Calculated properties

clean Ru(0001), C atom (in CO; bonded to O, and to 3 Ru of the surface; one of 2 alike) of reacted Cr(CO)6 (split into C4CrO4 (on Ru) and 2 × CO (on Ru)), adsorbate coverage of 0.99 per nm²; PBEsol ΔSCF on r²SCAN+rVV10 geometries (remark: not checked against measurements; other products may be lower); C 1s core-electron binding energy shift (ΔCEBE) from the C with bonded neighbours O and Cr in Cr(CO)₆ vapour, once the pre-adsorption work function is added to the surface value: -3.21 eV
an extra Cu atom in amorphous SrTiO3, charge +1, mean over cells; RPA on r²SCAN's orbitals (remark: not checked against measurements; a learned potential made the glass; from 1 of 2 cells); ΔE_m relative to r2SCAN for migration 10 Å from the lowest site: -0.11 eV
non-crystalline In–Ga–Zn oxide with [In]:[Ga]:[Zn] = 4:1:1, In atom (neighbours O at 2.13, 2.17, 2.17, 2.22, 2.24 and 2.38 Å; nearest metal Zn at 2.80 Å; 3.72 Å from the defect) at an O vacancy holding one H (charge 0; as H on metal; the missing O was bonded to 3 In and 1 Zn; nearest metals Zn at 1.6 Å, In at 2.1 Å, In at 2.2 Å, In at 3.6 Å and In at 3.6 Å); LAK on r²SCAN geometries (remark: a learned potential made the glass; this form is never the stable one in HSE06); s contribution to the local spin moment in the PAW sphere: 0.002 electrons; p-orbital spin population in the atom's PAW sphere: 0.002 electrons; d contribution to the atomic spin moment inside the PAW sphere: 0.001 electrons
dissociative electron capture by gaseous GaFBr to give GaBr + F⁻; PBE0-D3(BJ)//ωB97X-D3(BJ) (remark: not checked against measurements); 0 K thermochemical threshold energy: -0.11 eV
reaction Mo(C₆H₆)(CO)₃* + O* → Mo(C₆H₆)(CO)₂* + CO₂* on the Mo(110) surface; harmonic transition-state theory on RPBE//rev-vdW-DF2; log10 of the site-normalized forward rate constant in s⁻¹ at unit coverages, 200 °C: -12.3; log10 of the site-normalized forward rate constant in s⁻¹ at unit coverages, 300 °C: -7.9; log10 of the site-normalized forward rate constant in s⁻¹ at unit coverages, 400 °C: -4.7; base-10 logarithm of the per-site reverse rate constant in s⁻¹ at 300 °C and unit coverages: 2.4
non-crystalline In-Ga oxide of metal composition In:Ga = 1:1, O atom (neighbours Ga at 1.88 Å (which has 4 O), In at 2.21 Å (6 O), In at 2.22 Å (6 O), In at 2.36 Å (6 O)), non-defective cell, melt-quench realization 3, spectrum broadened by 1 eV, photon energies calibrated using the experimental ZnO peak; r²SCAN with half a core hole (remark: such values missed their lab check; a learned potential made the glass); O K-edge XANES onset energy at σ = 0.25 Mb: 532.44 eV; O K-edge XAS intensity-weighted average energy (IWAE, 528–548 eV): 538.26 eV; photon energy of the 1st of 2 absorption maxima at the oxygen K edge: 534.7 eV; position of the 2nd of 2 oxygen K-edge absorption peaks: 537.5 eV
β-trisilicon tetranitride (P6₃/m, no. 176), As-for-N substitution, N(6h) site, charge state 0, As displaced off-site on relaxation, defect density 1e20 cm⁻³, isotropic average; PBEsol (partly with r²SCAN force constants) + T-matrix and Boltzmann transport (remark: the same calculation in r2SCAN missed its lab check; may not be converged in the phonon mesh; this method makes the pure crystal's conductivity far too high; a defect's relative effect may be much too large); relative reduction in κ_ph (300 K): 63 %
amorphous InGaZnO4 of low density (5.53 g/cm³), H atom (of a hydroxyl; nearest O at 0.971 and 2.37 Å; its O has Zn at 2.19 Å (which has 4 O), In at 2.20 Å (5 O), In at 2.28 Å (6 O)) at an O vacancy holding two H (charge +2; as one H on metal and a hydroxyl; the missing O was bonded to 1 In and 2 Ga; nearest metals Ga at 1.7 Å, In at 2.2 Å, Ga at 2.5 Å, Zn at 3.0 Å and Ga at 3.5 Å); r2SCAN meta-GGA (remark: such values missed their lab check, which had only other elements; a learned potential made the glass); C_Q(²H): 0.287 MHz; quadrupolar asymmetry parameter η_Q: 0.04
the aqueous cleavage of the Si-Si bond of Si(SiH3)2(OH)-SiH3 (a cluster model of silicon) by water (helped by ethylenediamine), 3 further explicit waters, etchant at 1 mol/L, associative path; LC-ωPBE-D3(BJ)/SMD//B3LYP-D4 (remark: this method missed its lab check); Gibbs free energy of the product complex relative to the separated reactants at 25 °C: -74.3 kJ/mol
clean Ir(111), surface Ir atom (bonded to 9 Ir, and to O of the adsorbate; 0.1 Å above the adsorbate-free surface's top heavy atom) beside intact adsorbed MoO2Cl2, adsorbate coverage of 0.98 per nm²; r²SCAN on r²SCAN+rVV10 geometries (remark: partly dissociated, with a bond stretched by over 18%; at best metastable, as a reacted form is lower); Bader charge on Ir in the ground state: 0.18 e; Bader charge of Ir with the core hole (hole charge included): 0.02 e
aqueous-phase [Cu(HS)(H₂O)₄]+, square pyramidal, doublet; ligand, in any protonation state: sulfide; ωB97M-V/SMD//B3LYP-D4 with no outer waters; Wiberg bond order from Cu to HS: 0.51; smallest Wiberg bond order among the Cu–OH2 bonds: 0.07; WBI_max(Cu–OH₂): 0.16
MgO (Fm-3m), C on O's site, charge +4, C relaxed off the site, like an interstitial beside a vacancy, no free-carrier scattering, 1e20 defects/cm³; PBEsol (partly with r²SCAN force constants) + T-matrix and Boltzmann transport (remark: the same calculation in r2SCAN missed its lab check on dopants that give free carriers; the defect's scattering is probably a little low); κ_lat(200 K): 43.4 W m-1 K-1; κ_lat(400 K): 25.5 W m-1 K-1; κ_lat(600 K): 18.0 W m-1 K-1